First-principles data

| Formula | Space group | Case | Method | Remark | Result |
|---|---|---|---|---|---|
| wurtzite ZnO | P63mc | Os at the Zn position, charge +1, spin 3/2, about Cs symmetry, nucleus: Zn with 4 O at 1.92 to 2.07 Å, 2.96 Å from the atom with the most spin, mean of 2 alike | r²SCAN on HSE06 geometries | the ground state is unsure | quadrupole coupling constant of ⁶⁷Zn 27.1 MHz; ∫(ρ↑ − ρ↓) dV over the atom's Voronoi cell 0.007 electrons |
| gaseous La(OEt)3 | - | name: triethoxolanthanum | G0W0@ωB97X-D3(BJ)//ωB97X-D3(BJ) | not checked against measurements | binding energy of occupied level 1 counted down from the HOMO, degenerate levels counted once 9.3 eV; binding energy of occupied level 2 counted down from the HOMO, degenerate levels counted once 9.6 eV; binding energy of occupied level 3 counted down from the HOMO, degenerate levels counted once 9.7 eV; binding energy of occupied level 4 counted down from the HOMO, degenerate levels counted once 12.7 eV; binding energy of occupied level 5 counted down from the HOMO, degenerate levels counted once 13.0 eV; binding energy of occupied level 6 counted down from the HOMO, degenerate levels counted once 13.4 eV |
| (101) surface of α-cristobalite SiO2 with 4.9 Q³ silanols per nm² | - | reaction O-Nb(OEt)4* + H2O → O-Nb(OH)(OEt)3* + EtOH (co-reactant's ligand exchange; following O-H* + Nb(OEt)5 → O-Nb(OEt)4* + EtOH; the grafted Nb is bonded to one O and one OH of the surface), 1.63 nm² cell | r²SCAN+rVV10 | - | ZPE correction to the activation energy relative to the adsorbed state -0.09 eV; zero-point energy correction to the transition-state energy relative to the separated reactants 0.02 eV; zero-point energy correction to the adsorption energy before reaction 0.12 eV; ZPE correction to the reaction energy from separated reactants to separated products 0.08 eV |
| rhombohedral BaTiO3 | R3m | Mn at the Ba position | DFT-HSE06 | this method missed its lab check on levels | zero-phonon energy for hole capture at a centre of charge 0 2.44 eV; E_rel (h⁺ capture at q = 0) 2.08 eV; mean phonon energy ħω for hole capture at q = 0 37 meV; lower limit of the Huang-Rhys parameter for hole capture at q = 0 56.0; classical barrier ΔE_b for non-radiative hole capture in the 0 charge state 0.02 eV |
| amorphous Ga-Zn oxide (Ga:Zn = 1:5) | - | H atom (of a hydroxyl; nearest O at 0.970 and 2.14 Å; its O has Zn at 1.98 Å (which has 4 O), Ga at 2.04 Å (5 O)) at interstitial H (charge -1; as a hydroxyl; nearest metals Zn at 2.4 Å, Zn at 2.4 Å, Zn at 2.5 Å, Ga at 2.6 Å and Zn at 2.8 Å) | DFT-r2SCAN | such values missed their lab check, which had only other elements; a learned potential made the glass; metals trap two of the electrons, and in HSE06 such forms are almost never as stable as charge +1 | ²H quadrupole coupling constant C_Q 0.282 MHz; EFG tensor asymmetry 0.04 |
| cubic Co | Fm-3m | Nb on a lattice site | RPBE | this method missed its lab check | formation energy relative to the unstrained crystal at -1.5% hydrostatic volume strain 111 meV; formation energy relative to the unstrained crystal at +1.5% hydrostatic volume strain -106 meV; strain-induced change in formation energy, (111) biaxial strain of -2% 223 meV; strain-induced change in formation energy, (111) biaxial strain of +2% -196 meV; ΔE^f (σ ∥ [100], ε = -1%) 20 meV; ΔE^f (σ ∥ [100], ε = +1%) -19 meV |
| AlH(CH3)2* → Al(CH3)2* + H* over Al-terminated Al3Ta(110) in the presence of 8.6 CH3O per nm² | - | 1.4 nm² cell | harmonic transition-state theory on RPBE//rev-vdW-DF2 | the layer has a lower arrangement that the search missed; the surface itself rearranges; the layer rearranges into a higher form than its reference, and a lower one may exist; the barrier may be too low, as DFT didn't follow the whole path; any barrier to entering the layer is left out | log10 γ (reaction probability per gas-phase collision with the surface, no blocking by the layer, 300 °C) -17.9 |
| amorphous indium gallium zinc oxide with an atomic ratio of In:Ga:Zn = 3:2:1 | - | Ga atom (bonded to 4 O at 1.82 to 1.89 Å) (the higher in coupling of 2 such), defect-free, quenched sample 7 | HSE06 on r²SCAN geometries | such values missed their lab check; a learned potential made the glass | ⁷¹Ga quadrupolar coupling constant C_Q 19.5 MHz |